DFT results

According to rev-vdW-DF2, the RhH(PF3)3/Rh(111) adsorption system (remark: this method missed its lab check) has an E_form using solid Rh and HF, PH3 and H2 gases as references of -7.95 eV.